| compound | space group | system | theory | remark | result |
|---|---|---|---|---|---|
| PtPd₃Cu₃ | R3̄, #148 | (101̄1)-oriented surface, 11.0 Å thick film | r²SCAN | - | avg. NN distance r_NN 2.547 angstrom; film thickness (nucleus to nucleus) 10.27 angstrom; min. internuclear distance 2.518 angstrom |
| Ca₂AuAg | Fm3̄m, #225 | substitutional Cu impurity at the Au site, substituted fraction x = 1/8 | HSE06 | - | substitution energy E_sub 1.43 eV |
| Sc₄GeS₃ | I4/mmm, #139 | (100)-oriented surface, 13.1 Å thick film | r²SCAN | - | workfunction 3.16 eV |
| EuI2 | Pbca | - | HSE06 | - | calculated VBM–CBM gap 3.38 eV |
| ZrSnS₃Se | Pmn2₁, #31 | sheet, 5-layer stack | HISS+SOC | - | calculated E_g (direct) 1.555 eV |
| MgAuSb | F4̄3m, #216 | (110)-oriented surface, 13.7 Å thick film | HSE06 | - | calculated VBM–CBM gap 0.00 eV |
| Sr2H2BrI | P4mm | Cl substituting for I, 1 in 8 | GW (G₀W₀@r2SCAN) | - | calculated largest energy gap near the Fermi level 5.684 eV; calculated energy of the lowest unoccupied state relative to the highest occupied state 5.684 eV |
| Ta₃Ti₂VC₆ | P1̄, #2 | - | HISS+SOC | - | density of states within about 0.4 eV of the Fermi energy 0.266 states/eV per atom |
| gallium orthoarsenate (GaAsO₄) | C222₁, #20 | (110)-oriented surface, 15.0 Å thick film | PBEsol | - | ionization potential (IP) 8.55 eV |
| Na₂HfI₆ | - | sheet | r²SCAN | - | lattice parameter a 7.689 angstrom; z_max − z_min of the atomic positions 3.377 angstrom |
| Nb₃MoCo₈ | Cm, #8 | - | r²SCAN | - | density of states within about 0.4 eV of the Fermi energy 1.417 states/eV per atom |
| MnFePd₂PtNi₃ | Pmmm, #47 | - | PBEsol | - | net magnetization 1.17 μB/atom |
| TiNbGe | P4/nmm, #129 | (101)-oriented surface, 9.7 Å thick film | r²SCAN | - | calculated VBM–CBM gap 0.00 eV |
| chromium metal (Cr) | Im3̄m, #229 | - | r2SCAN-L | - | density of states within about 0.4 eV of the Fermi energy 0.781 states/eV per atom |
| Po₃Se | Im3̄m, #229 | - | HSE06 | - | formation energy from the elements 0.11 eV/atom |
| PtCo₃ | Fmmm, #69 | - | PBEsol | - | net magnetization 1.36 μB/atom |
| In₈PAs₆Sb | Fmm2, #42 | neutral Sb antisite on the As site (site 2 of 2), relative to the pure elements, supercell of 32 atoms | HSE06 | doubtful: it includes the strain energy of another functional's geometry | defect formation enthalpy ΔH_f 0.44 eV |
| Zr₄GaPN₂ | P6̄m2, #187 | - | PET-OMat-S (machine-learned potential) | without LO-TO splitting | highest phonon wavenumber at q = 0 (without LO–TO splitting) 481 1/cm |
| Y2Pt5Si2 | P4/mmm | neutral Si vacancy, 36-atom cell, from the pure elements | HSE06 | doubtful: it includes the strain energy of another functional's geometry | defect formation enthalpy ΔH_f 2.43 eV |
| SrLaAuSTe₂ | Cmcm, #63 | (010)-oriented surface, 7.2 Å thick film | PBEsol | - | ionization potential (IP) 3.94 eV |
| Ir₅Sn₇ | I4mm, #107 | substitutional Sb impurity at the Sn site (site 2 of 3), substituted fraction x = 1/21 | BEEF-vdW | doubtful: it includes the strain energy of another functional's geometry | substitution energy E_sub 0.00 eV |
| Hf₂ZrNi₄Si₄ | C2/m, #12 | neutral Ni antisite on the Si site (9-fold site), cell size N_atoms = 33 | HSE12s | - | density of states within about 0.4 eV of the Fermi energy 0.367 states/eV per atom |
| CaAuZn₃ | Cmcm, #63 | - | r²SCAN | - | lattice parameter a 5.782 angstrom; cell parameter along the b axis 11.48 angstrom; unit-cell parameter c 5.772 angstrom; ρ 7.511 g/cm³; avg. NN distance r_NN 2.666 angstrom; min. internuclear distance 2.546 angstrom |
| Ni₇GaAs₂ | I4/mmm, #139 | (100)-oriented surface, 3.6 Å thick film | HSE06 | doubtful: the cells may differ in a second way, such as a distortion that only some of them made, so their differences needn't come from the stated change | workfunction 4.64 eV |